Computed values

compound; symmetry; theory; remark; top zone-centre optical mode [1/cm]
NiPtAgAl; F-43m, No. 216; DFT (PBEsol); without LO-TO splitting; 246